With GGA-PBEsol, we obtain for B1 N4 Sc1 Y2 (#10) a volume of 11.9 Å³ per atom.
With PET-OMAD-S (machine-learned potential), we obtain for Ge4 Ni1 Ru1 (#166) ((10-10)-plane biaxial strain: -1%) a volume of 15.7 Å³ per atom.
With PBE+D3, we obtain for I1 Sb1 Zn2 (#156) a volume of 31.4 Å³ per atom.
Calculations on Li2 O6 Ti1 W1 (#146) (-2.4% strain applied along the [0001] axis) with GGA-PBE yield a volume of 10.2 Å³ per atom.
Calculations on Cd1 Mg2 Pb1 (#25) ((100)-plane biaxial strain: -2%) with MACE-MPA-0 (machine-learned potential) yield a volume of 24.1 Å³ per atom.
With GGA-PBEsol, we obtain for HfMoN2 (P-6m2) a volume of 10.5 Å³ per atom.
With GGA-PBEsol, we obtain for Na2Mn2AsSb (P4mm) (-2.25% biaxial strain in the (001) plane) a volume of 20.3 Å³ per atom.
With rigid-ion Morse (force field), we obtain for SrCaSn2O6 (Fm-3m) (at 2.5 GPa) a volume of 13.0 Å³ per atom.